First-principles data

Q: What does PET-OMat-S (machine-learned potential) give for ordered Ta0.5Nb0.5Fe2Pt (P4/mmm, tetragonal) (1 + 1 superlattice)?
A: The elastic stiffness coefficient c44 is 125.8 GPa, the ν_VRH is 0.161, the polycrystalline P-wave velocity is 3.832 km/s, the polycrystalline shear wave velocity is 2.435 km/s and the Debye temperature from elastic constants is 331.9 K.

Task: estimate the PET-MAD-S 1.6 (machine-learned potential) result for Cu2 La1 Li1 P2 (P-3m1, trigonal).
Answer: elastic stiffness coefficient c44 39.01 GPa, max. Γ phonon freq. (computed cell) 338.4 1/cm, ν_VRH 0.276, polycrystalline P-wave velocity 5.084 km/s, polycrystalline shear wave velocity 2.828 km/s and Debye temperature from elastic constants 370.9 K

Q: What does MACE-MPA-0+D3(BJ) (machine-learned potential) give for Cl1 H2 I3 Lu1 Y1 (P3m1, trigonal) (1 + 1 superlattice)?
A: The elastic stiffness coefficient c44 is 9.56 GPa, the max. Γ phonon freq. (computed cell) is 1032 1/cm and the ν_VRH is 0.224.

Q: What does MACE-MPA-0 (machine-learned potential) give for LaNb2Si2C (P4/mmm)?
A: The elastic stiffness coefficient c44 is 69.15 GPa, the max. Γ phonon freq. (computed cell) is 459.1 1/cm, the ν_VRH is 0.287, the polycrystalline P-wave velocity is 6.377 km/s, the polycrystalline shear wave velocity is 3.486 km/s and the Debye temperature from elastic constants is 444.3 K.

Task: estimate the MACE-MPA-0 (machine-learned potential) result for Ca1 S2 Y1 (P4/mmm, tetragonal).
Answer: elastic stiffness coefficient c44 35.78 GPa, max. Γ phonon freq. (computed cell) 257.7 1/cm, ν_VRH 0.233, polycrystalline P-wave velocity 6.151 km/s, polycrystalline shear wave velocity 3.631 km/s and Debye temperature from elastic constants 427.4 K

Q: What does PET-MAD-S 1.6 (machine-learned potential) give for Ag2 Al3 Cu1 Mo1 W1 (P4mm, tetragonal) (1 + 1 superlattice)?
A: The elastic stiffness coefficient c44 is 40.13 GPa, the max. Γ phonon freq. (computed cell) is 383.0 1/cm, the ν_VRH is 0.343, the polycrystalline P-wave velocity is 5.055 km/s, the polycrystalline shear wave velocity is 2.471 km/s and the Debye temperature from elastic constants is 333.6 K.

Q: What does PET-OMat-S (machine-learned potential) give for Ir2 Ta1 V1 (P4/mmm, tetragonal) (1 + 1 superlattice)?
A: The elastic stiffness coefficient c44 is 134.7 GPa, the ν_VRH is 0.300, the polycrystalline P-wave velocity is 4.969 km/s, the polycrystalline shear wave velocity is 2.654 km/s and the Debye temperature from elastic constants is 358.0 K.

Task: estimate the PET-MAD-S 1.6 (machine-learned potential) result for Au1 Pt2 Zn1 (P4/mmm, tetragonal).
Answer: elastic stiffness coefficient c44 87.86 GPa, max. Γ phonon freq. (computed cell) 182.8 1/cm, ν_VRH 0.342, polycrystalline P-wave velocity 3.855 km/s, polycrystalline shear wave velocity 1.891 km/s and Debye temperature from elastic constants 254.2 K

Task: estimate the SevenNet-l3i5 (machine-learned potential) result for Co1 Mo2 Ni1 (I4/mmm, tetragonal).
Answer: elastic stiffness coefficient c44 116.9 GPa and ν_VRH 0.407

Q: What does PET-OMat-S (machine-learned potential) give for Co1 Cu1 Ni1 Si3 (R3m, rhombohedral)?
A: The elastic stiffness coefficient c44 is 32.33 GPa, the max. Γ phonon freq. (computed cell) is 357.6 1/cm, the ν_VRH is 0.388, the polycrystalline P-wave velocity is 5.970 km/s, the polycrystalline shear wave velocity is 2.557 km/s and the Debye temperature from elastic constants is 364.2 K.

Q: What does SevenNet-0 (machine-learned potential) give for Mn1 Ta2 V1 (P4/mmm, tetragonal)?
A: The elastic stiffness coefficient c44 is 34.46 GPa, the max. Γ phonon freq. (computed cell) is 248.6 1/cm, the ν_VRH is 0.402, the polycrystalline P-wave velocity is 4.621 km/s, the polycrystalline shear wave velocity is 1.871 km/s and the Debye temperature from elastic constants is 256.5 K.

Task: estimate the MACE-MPA-0 (machine-learned potential) result for Hf2CrCd (P4/mmm).
Answer: elastic stiffness coefficient c44 51.95 GPa, max. Γ phonon freq. (computed cell) 199.8 1/cm, ν_VRH 0.304, polycrystalline P-wave velocity 3.520 km/s, polycrystalline shear wave velocity 1.869 km/s and Debye temperature from elastic constants 232.4 K

Task: estimate the MACE-MPA-0 (machine-learned potential) result for TaNbMo6 (P4/mmm) (1 + 1 superlattice).
Answer: elastic stiffness coefficient c44 74.38 GPa, ν_VRH 0.343, polycrystalline P-wave velocity 6.282 km/s, polycrystalline shear wave velocity 3.069 km/s and Debye temperature from elastic constants 404.8 K